1. chalcostibite CuSbS$_2$, Ru$_\text{Cu}$ defect, 1/8 substitution: PBEsol+DMFT maximum dynamically screened moment of a d shell in the paramagnetic state 0.555 Bohr magnetons, largest unscreened (instantaneous) d-shell local moment 1.448 Bohr magnetons
2. monoclinic ordered MoIn$_{0.5}$Ga$_{0.5}$O$_4$ in C2, No. 5: PBEsol+DMFT maximum dynamically screened moment of a d shell in the paramagnetic state 0.815 Bohr magnetons, largest unscreened (instantaneous) d-shell local moment 1.639 Bohr magnetons
3. monoclinic ordered Na$_{0.75}$Li$_{0.25}$RuO$_2$ in C2/m, No. 12: PBEsol+DMFT maximum dynamically screened moment of a d shell in the paramagnetic state 0.512 Bohr magnetons, largest unscreened (instantaneous) d-shell local moment 1.488 Bohr magnetons, ratio of the quasiparticle effective mass to the band mass 1.556
4. hexagonal Co$_3$N in P6$_3$22, No. 182, Si$_\text{Co}$ defect, 1/18 substitution: PBEsol+DMFT maximum dynamically screened moment of a d shell in the paramagnetic state 0.962 Bohr magnetons, largest unscreened (instantaneous) d-shell local moment 1.683 Bohr magnetons
5. trigonal TlRuTeO$_6$(11$\bar{2}$0) slab in P312, No. 149, 5.3 Å thick film: PBEsol+DMFT maximum dynamically screened moment of a d shell in the paramagnetic state 0.296 Bohr magnetons, largest unscreened (instantaneous) d-shell local moment 1.629 Bohr magnetons, ratio of the quasiparticle effective mass to the band mass 1.248
6. rhombohedral ordered Mg$_{1.5}$Zn$_{0.5}$VO$_4$ in R$\bar{3}$m, No. 166: PBEsol+DMFT maximum dynamically screened moment of a d shell in the paramagnetic state 0.974 Bohr magnetons, largest unscreened (instantaneous) d-shell local moment 1.532 Bohr magnetons
7. orthorhombic MnCaBaTe$_3$ in Cmcm, No. 63, Bi$_\text{Te}$ defect (6-fold site), 1/18 substitution: PBEsol+DMFT (remark: not the ground state) maximum dynamically screened moment of a d shell in the paramagnetic state 4.782 Bohr magnetons, largest unscreened (instantaneous) d-shell local moment 4.806 Bohr magnetons
8. hexagonal VTi$_6$Sb$_2$ in P$\bar{6}$2m, No. 189, Sn$_\text{Sb}$ defect, 1/6 substitution: PBEsol+DMFT maximum dynamically screened moment of a d shell in the paramagnetic state 0.220 Bohr magnetons, largest unscreened (instantaneous) d-shell local moment 1.894 Bohr magnetons
9. cubic InPd in Pm$\bar{3}$m, No. 221, Fe$_\text{Pd}$ defect, with 12.5% iron: PBEsol+DMFT maximum dynamically screened moment of a d shell in the paramagnetic state 1.734 Bohr magnetons, largest unscreened (instantaneous) d-shell local moment 2.153 Bohr magnetons
10. MnPd2Sn in Fm-3m, (110) surface, 8.9 Å film: PBEsol+DMFT maximum dynamically screened moment of a d shell in the paramagnetic state 4.076 Bohr magnetons, largest unscreened (instantaneous) d-shell local moment 4.134 Bohr magnetons
11. trigonal AlW$_4$NbN$_6$ in P3m1, No. 156, Mo$_\text{W}$ defect (site 4 of 4), with 25% molybdenum: PBEsol+DMFT maximum dynamically screened moment of a d shell in the paramagnetic state 0.174 Bohr magnetons, largest unscreened (instantaneous) d-shell local moment 1.749 Bohr magnetons
12. RhAsS in Pca21, (010) surface, 11.5 Å film: PBEsol+DMFT maximum dynamically screened moment of a d shell in the paramagnetic state 0.038 Bohr magnetons, largest unscreened (instantaneous) d-shell local moment 1.194 Bohr magnetons